Calculated properties

Q: What does transition-state theory on optB88-vdW//r2SCAN+rVV10 give for the reaction [C6H6N]* + RuCpEt(CO)2 → [C6H6N]Ru(C5H5)Et(CO)* + CO (RuCpEt(CO)2 = dicarbonyl(cyclopentadienyl)(ethyl)ruthenium) at a full inhibitor layer of aniline (bound by aniline → C6H6N* + ½ H2; 4.5 per nm²), less one molecule per cell, on clean TiN(100) surface (in-plane cell area 1.78 nm², pressure of the gas 10 Pa) (remark: not checked against measurements; from a constrained structure, not a true saddle; the final products' energy is unknown; with estimated vibrations)?
A: The log10 of the site-normalised net rate (s⁻¹) at 150 °C, parallel reactions not considered is -30.0, the log10 of the site-normalised net rate (s⁻¹) at 250 °C, parallel reactions not considered is -24.6 and the log10 of the site-normalised net rate (s⁻¹) at 350 °C, parallel reactions not considered is -21.0.

Q: What does transition-state theory on optB88-vdW//r2SCAN+rVV10 give for the reaction Hf(MeCp)2Me(OMe) → Hf(MeCp)2Me* + OMe* (Hf(MeCp)2Me(OMe) = methoxo(methyl)bis(methylcyclopentadienyl)hafnium) on bare C54-TiSi2(001) (1.57 nm² cell, gas at 10 Pa) (remark: r2SCAN+rVV10 missed its lab check on sticking probabilities; a lower, reacted state exists; other bonds change too; the product can fall back, so it assumes a further step that takes 1 s; the saddle may be that of another motion; the slab has a lower form)?
A: The log10 of the site-normalised net rate (s⁻¹) at 150 °C, parallel reactions not considered is 3.8, the log10 of the site-normalised net rate (s⁻¹) at 250 °C, parallel reactions not considered is 2.6, the log10 of the site-normalised net rate (s⁻¹) at 350 °C, parallel reactions not considered is -0.4 and the log10 of the site-normalised net rate (s⁻¹) at 450 °C, parallel reactions not considered is -2.6.

Q: What does transition-state theory on ωB97M-V//r2SCAN+rVV10 give for the reaction GeCl4 → GeCl3* + Cl* on amorphous HfO2 film surface with an areal OH density of 6.7/nm² (in-plane cell area 1.19 nm², pressure of the gas 10 Pa) (remark: r2SCAN+rVV10 missed its lab check on sticking probabilities; a higher saddle may lie on the way; a lower path may exist; one patch of a glass that a learned potential made; the product can fall back, so it assumes a further step that takes 1 s; with estimated vibrations)?
A: The log10 of the site-normalised net rate (s⁻¹) at 150 °C, parallel reactions not considered is 2.4, the log10 of the site-normalised net rate (s⁻¹) at 250 °C, parallel reactions not considered is -0.1, the log10 of the site-normalised net rate (s⁻¹) at 350 °C, parallel reactions not considered is -2.3 and the log10 of the site-normalised net rate (s⁻¹) at 450 °C, parallel reactions not considered is -3.9.

Q: What does transition-state theory on optB88-vdW//r2SCAN+rVV10 give for the reaction O-H* + Ru(EtCp)2 → O-Ru(EtCp)* + EtCpH (Ru(EtCp)2 = bis(ethylcyclopentadienyl)ruthenium) at a full inhibitor layer of butylphosphonic acid (bound by BuPO3H2 → PC4H10O3* + H*; 2.8 per nm²) on Co native oxide surface model: wurtzite CoO(0001), 5.7 OH/nm², all bridging (in-plane cell area 1.40 nm², pressure of the gas 10 Pa) (remark: not checked against measurements; an unconfirmed saddle; other bonds change too; the separated products may be too high; this method nearly closes the oxide's gap; with estimated vibrations)?
A: The log10 of the site-normalised net rate (s⁻¹) at 150 °C, parallel reactions not considered is -34.3, the log10 of the site-normalised net rate (s⁻¹) at 250 °C, parallel reactions not considered is -27.7 and the log10 of the site-normalised net rate (s⁻¹) at 350 °C, parallel reactions not considered is -23.4.

Q: What does transition-state theory on rev-vdW-DF2//r2SCAN+rVV10 give for the reaction O-H* + RuCpEt(CO)2 → O-RuEt(CO)2* + CpH (RuCpEt(CO)2 = dicarbonyl(cyclopentadienyl)(ethyl)ruthenium) at a full inhibitor layer of acetic acid (bound by AcOH + OH* → C2H3O2* + H2O; 3.4 per nm²) on amorphous SiO2 film surface with an areal OH density of 4.1/nm² (in-plane cell area 1.45 nm², pressure of the gas 10 Pa) (remark: not checked against measurements; one patch of a glass that a learned potential made; the slab has a lower form; with estimated vibrations)?
A: The log10 of the site-normalised net rate (s⁻¹) at 150 °C, parallel reactions not considered is -23.6, the log10 of the site-normalised net rate (s⁻¹) at 250 °C, parallel reactions not considered is -19.5 and the log10 of the site-normalised net rate (s⁻¹) at 350 °C, parallel reactions not considered is -16.7.

Q: What does transition-state theory on optB88-vdW//r2SCAN+rVV10 give for the reaction Ru(tmm)(CO)3 → Ru(tmm)(CO)2* + CO* (Ru(tmm)(CO)3 = tricarbonyl(trimethylenemethane)ruthenium) at a full inhibitor layer of octylphosphonic acid (bound by OctPO3H2 → PC8H18O3* + ½ H2; 5.4 per nm²), less one molecule per cell, on clean (111) surface of copper (in-plane cell area 1.48 nm², pressure of the gas 10 Pa) (remark: not checked against measurements; a structure isn't fully relaxed; a surface atom is drawn up, over an unknown barrier; from a constrained structure, not a true saddle; the final products' energy is unknown; the inhibitors move aside, over an unknown barrier; the reference layer relaxed to a lower form; with estimated vibrations)?
A: The log10 of the site-normalised net rate (s⁻¹) at 150 °C, parallel reactions not considered is -39.7, the log10 of the site-normalised net rate (s⁻¹) at 250 °C, parallel reactions not considered is -32.3 and the log10 of the site-normalised net rate (s⁻¹) at 350 °C, parallel reactions not considered is -27.3.

Task: estimate the transition-state theory on r2SCAN+rVV10 result for the reaction MoO2(acac)2 → C10H13MoO6* + H* (by C-H scission; MoO2(acac)2 = bis(acetylacetonato)dioxomolybdenum) at a full inhibitor layer of acetylacetone (enol) (bound by Hacac → C5H7O2* + ½ H2; 2.7 per nm²) on bare W(110) (1.48 nm² cell, gas at 10 Pa) (remark: not checked against measurements; assumes that the H is carried off; with estimated vibrations).
Answer: log10 of the site-normalised net rate (s⁻¹) at 150 °C, parallel reactions not considered -10.0, log10 of the site-normalised net rate (s⁻¹) at 250 °C, parallel reactions not considered -9.3 and log10 of the site-normalised net rate (s⁻¹) at 350 °C, parallel reactions not considered -8.7

Task: estimate the transition-state theory on optB88-vdW//r2SCAN+rVV10 result for the reaction HfCl4 → HfCl3* + Cl* at a full inhibitor layer of trimethoxy(propyl)silane (bound by Si(nPr)(OMe)3 → SiC6H15O3* + ½ H2; 1.4 per nm²) on clean (0001) surface of cobalt (in-plane cell area 1.47 nm², pressure of the gas 10 Pa) (remark: not checked against measurements; a higher saddle may lie on the way; no saddle was found; the product can fall back, so it assumes a further step that takes 1 s; the products lie above the transition state; with estimated vibrations).
Answer: log10 of the site-normalised net rate (s⁻¹) at 150 °C, parallel reactions not considered -11.7, log10 of the site-normalised net rate (s⁻¹) at 250 °C, parallel reactions not considered -9.5 and log10 of the site-normalised net rate (s⁻¹) at 350 °C, parallel reactions not considered -8.0